{"formula": "tetragonal MnO7Sr3Ti", "sg": "I4mm, no. 107", "xc": "r²SCAN+U shifted to the HSE06 gap", "long-wavelength refractive index": 2.24, "high-frequency dielectric constant": 5.00, "real part of the complex refractive index at 589 nm": 2.41, "Δn (long-wavelength limit)": 0.015, "optical anisotropy Δn (589 nm)": 0.113, "photon energy at which the direct absorption coefficient reaches 1 μm⁻¹ [eV]": 2.35}
{"formula": "Ca2Ge(PO4)2·2H2O", "sg": "P-1", "xc": "r²SCAN shifted to the HSE06 gap", "long-wavelength refractive index": 1.75, "high-frequency dielectric constant": 3.05, "real part of the complex refractive index at 589 nm": 1.77, "Δn (long-wavelength limit)": 0.035, "optical anisotropy Δn (589 nm)": 0.037, "Vd": 42}
{"formula": "trigonal Cs2KO6RbTe2", "sg": "P-3m1, no. 164", "xc": "r²SCAN shifted to the HSE06 gap", "long-wavelength refractive index": 1.73, "high-frequency dielectric constant": 2.99, "real part of the complex refractive index at 589 nm": 1.76, "Δn (long-wavelength limit)": 0.079, "optical anisotropy Δn (589 nm)": 0.090, "Vd": 30}
{"formula": "monoclinic KNdS4Si", "sg": "P21, no. 4", "xc": "r²SCAN+rVV10 shifted to the HSE06 gap", "long-wavelength refractive index": 2.17, "high-frequency dielectric constant": 4.70, "real part of the complex refractive index at 589 nm": 2.25, "Δn (long-wavelength limit)": 0.072, "optical anisotropy Δn (589 nm)": 0.086, "Vd": 20}
{"formula": "hexagonal BrClGdH", "sg": "P-6m2, no. 187", "xc": "r²SCAN+rVV10 shifted to the HSE06 gap", "long-wavelength refractive index": 1.97, "high-frequency dielectric constant": 3.88, "real part of the complex refractive index at 589 nm": 2.01, "Δn (long-wavelength limit)": 0.086, "optical anisotropy Δn (589 nm)": 0.096, "Vd": 35}
{"formula": "MgSO4·H2O", "sg": "C2/c", "xc": "r²SCAN shifted to the HSE06 gap", "long-wavelength refractive index": 1.56, "high-frequency dielectric constant": 2.42, "real part of the complex refractive index at 589 nm": 1.56, "Δn (long-wavelength limit)": 0.052, "optical anisotropy Δn (589 nm)": 0.053, "Vd": 92, "measured": "refractive index = 1.523 (monoclinic, single value listed), size of the birefringence = 0.064 (kieserite, at 589 nm)"}
{"formula": "monoclinic C2H16B9N", "sg": "P21, no. 4", "xc": "r²SCAN+rVV10 shifted to the HSE06 gap", "long-wavelength refractive index": 1.81, "high-frequency dielectric constant": 3.26, "real part of the complex refractive index at 589 nm": 1.85, "Δn (long-wavelength limit)": 0.247, "optical anisotropy Δn (589 nm)": 0.286, "Vd": 26}
{"formula": "SrWO4", "sg": "P4/nbm", "xc": "r²SCAN shifted to the HSE06 gap", "long-wavelength refractive index": 1.93, "high-frequency dielectric constant": 3.71, "real part of the complex refractive index at 589 nm": 1.96, "Δn (long-wavelength limit)": 0.068, "optical anisotropy Δn (589 nm)": 0.073, "Vd": 39, "measured": "SrWO4 (scheelite, I41/a): refractive index = 1.9267 (single crystal, at 435.8 nm, in the basal plane, minimum deviation prism)"}